DFT results

| Crystal | Symmetry | Case | Functional | Result | observed |
|---|---|---|---|---|---|
| ordered In₀.₅Ga₀.₅Sb₀.₇₅As₀.₂₅ | R3m, rhombohedral | - | MS0 | ΔH_f -0.12 eV per atom | - |
| stannite HgCu₂SiTe₄ | I4̄2m, tetragonal | uniaxial strain ε = +1% along [100] | HSE06 hybrid DFT | unit cell dimension c 11.87 Å; D_calc 6.356 g/cm3; mean nearest-neighbor separation 2.593 Å; minimum distance from Cu to its nearest neighbors 2.594 Å; longest center-to-vertex distance in the Cu coordination polyhedron 2.595 Å; mean ε_trans -0.342 % | unstrained HgCu2SiTe4 (tetragonal, I-42m): a = 6.092, c = 11.831 Å, density = 6.5416 g/cm³ (calculated from X-ray cell) |
| Ga₇As₄Sb₃ | R3, rhombohedral | - | DFT-LDA | theoretical direct band gap 0.186 eV | - |
| Zn₃Se₂Te | P3m1, trigonal | - | DFT (PBEsol) | ΔH_f -0.55 eV per atom | - |